{"compound": "WSSe", "space_group": "P3m1", "system": "ε_biax = +0.8% in the (0001) plane", "method": "PBE+D3(BJ)", "remark": "doubtful", "electron effective mass m* [m_0]": 0.56}
{"compound": "γ-Ca2SiO4", "space_group": "Pnma", "method": "DFT-PBEsol", "electron effective mass m* [m_0]": 0.54}
{"compound": "TeCl₂", "space_group": "P4₂/mnm", "method": "r2SCAN+D3(BJ)", "electron effective mass m* [m_0]": 0.65}
{"compound": "NaLiNb₂O₆", "space_group": "R3", "method": "mBJ", "electron effective mass m* [m_0]": 1.78}
{"compound": "ZrGeSiO₆", "space_group": "P2", "system": "constrained to the TiGeSiO₆ lattice", "method": "rSCAN", "electron effective mass m* [m_0]": 0.60}
{"compound": "Pb₂ZrSnO₆", "space_group": "P4mm", "method": "DFT (r2SCAN)", "electron effective mass m* [m_0]": 0.35}
{"compound": "HfZrN₂O", "space_group": "Cm", "system": "ε_biax = +3% in the (010) plane", "method": "mBJ", "electron effective mass m* [m_0]": 2.27}
{"compound": "Cd2I3Cl", "space_group": "R-3m", "system": "+1.6% biaxial strain in the (0001) plane", "method": "vdW-DF-cx", "electron effective mass m* [m_0]": 0.44}
{"compound": "InAlSb2", "space_group": "P-4m2", "system": "+0.5% uniaxial strain along [100]", "method": "PBE+D3(BJ)", "electron effective mass m* [m_0]": 0.04}
{"compound": "CsCu₂Cl₃", "space_group": "Cmcm", "method": "DFT-PBEsol", "electron effective mass m* [m_0]": 0.40}
{"compound": "Pt3CdO6", "space_group": "Cmmm", "system": "on the lattice of Pt3ZnO6", "method": "DFT (r2SCAN)", "remark": "doubtful", "electron effective mass m* [m_0]": 1.92}
{"compound": "CaZn₂S₂Te", "space_group": "Imm2", "method": "PBEsol+D3", "electron effective mass m* [m_0]": 0.18}
{"compound": "SrPbTi2O6", "space_group": "Fm-3m", "system": "+1.5% uniaxial strain along [111]", "method": "DFT-PBE", "electron effective mass m* [m_0]": 0.64}
{"compound": "Sn₂Hf₂S₇Se", "space_group": "P3m1", "method": "SCAN", "electron effective mass m* [m_0]": 0.45}
{"compound": "CaGe₄S₅", "space_group": "I4/mmm", "method": "vdW-DF-C09", "electron effective mass m* [m_0]": 0.11}
{"compound": "K2SnGeCl6", "space_group": "Pm", "system": "+1.5% biaxial strain in the (100) plane, other dimensions held", "method": "DFT-PBEsol", "electron effective mass m* [m_0]": 1.27}
{"compound": "Mo₂S₂SeTe", "system": "2D sheet", "method": "DFT-PBE", "electron effective mass m* [m_0]": 0.67}
{"compound": "Y3In2GaN6", "space_group": "P4mm", "method": "DFT-PBE", "electron effective mass m* [m_0]": 0.10}
{"compound": "BaPbHf₂O₆", "space_group": "P4/mmm", "method": "LAK", "electron effective mass m* [m_0]": 0.69}
{"compound": "thortveitite-type Mg₂As₂O₇", "method": "DFT-PBEsol", "electron effective mass m* [m_0]": 0.40}
{"compound": "SbGa3Al2N6", "space_group": "Cm", "method": "DFT-PBE", "electron effective mass m* [m_0]": 0.90}
{"compound": "ordered Ti₀.₅Zr₀.₅O₂", "space_group": "Pc", "method": "PBE+U", "electron effective mass m* [m_0]": 1.75}
{"compound": "CdInAlO4", "space_group": "R3m", "system": "+0.75% biaxial strain in the (0001) plane", "method": "LAK", "electron effective mass m* [m_0]": 0.27}
{"compound": "TaNbO5", "space_group": "Pm", "system": "+0.75% biaxial strain in the (001) plane", "method": "DFT-PBEsol", "remark": "doubtful", "electron effective mass m* [m_0]": 0.44}
{"compound": "ordered In₀.₃₇₅Al₀.₆₂₅N", "space_group": "P3m1", "method": "DFT (r2SCAN)", "electron effective mass m* [m_0]": 0.25}
{"compound": "β-Zn₂V₂O₇", "method": "DFT-PBE", "remark": "doubtful", "electron effective mass m* [m_0]": 1.38}
{"compound": "Ga2Al2SbPAs2", "space_group": "Aem2", "system": "-3% biaxial strain in the (010) plane", "method": "DFT (r2SCAN)", "remark": "doubtful", "electron effective mass m* [m_0]": 0.16}
{"compound": "R-Nb₂O₅", "system": "+2% uniaxial strain parallel to [100]", "method": "PW91", "electron effective mass m* [m_0]": 0.64, "experimental value": "unstrained Nb2O5 (phase not stated): electron mass = 3 m_e (density-of-states)"}
{"compound": "AlB3N4", "space_group": "Imm2", "system": "at 1.5 GPa", "method": "GLLB-SC", "electron effective mass m* [m_0]": 0.77}
{"compound": "BaSrZr₂O₆", "space_group": "Fm3̄m", "method": "DFT (LDA)", "electron effective mass m* [m_0]": 0.47}
{"compound": "InAl₂As₂Sb", "space_group": "P3m1", "method": "DFT-PBEsol", "remark": "doubtful: the gap is so narrow that the bands may be inverted", "electron effective mass m* [m_0]": 0.04}
{"compound": "InGa3S4", "space_group": "P3m1", "method": "PBE+D4", "electron effective mass m* [m_0]": 0.18}